[LDA] cubic Hf₃SiC (space group Pm3̄m, #221): DOS within ~0.2 eV of EF = 0.671 states/eV per atom